Simulation summary

Sr8N4Se (F-43m); HSE06; formation energy per atom -0.70 eV/atom
AgCuZnSnSe₄ (#82); LDA (remark: doubtful: it includes the strain energy of another functional's geometry); formation energy per atom -0.31 eV/atom
NbTi4Mo (P3m1); HSE06 (remark: doubtful: it includes the strain energy of another functional's geometry); formation energy per atom 0.06 eV/atom
VIrGe (#216); rSCAN; formation energy per atom -0.55 eV/atom
ScTaB₂ (#38); RPA@r2SCAN; formation energy per atom -0.65 eV/atom
ZrIrGe (#187); HSE06; formation energy per atom -0.97 eV/atom
CaZrB₄ (#191); rev-vdW-DF2; formation energy per atom -0.62 eV/atom
CsO₂F₂ (#12); AM05; formation energy per atom -1.18 eV/atom
ScY3Ag2 (P4/mmm); SG4; formation energy per atom -0.19 eV/atom
H₅NCl₂ (#44); RPA@r2SCAN; formation energy per atom -0.57 eV/atom
Ti2Pd3Ag (P4mm); LDA; formation energy per atom -0.53 eV/atom
YNaSSe (#65); r2SCAN+D3(BJ); formation energy per atom -2.02 eV/atom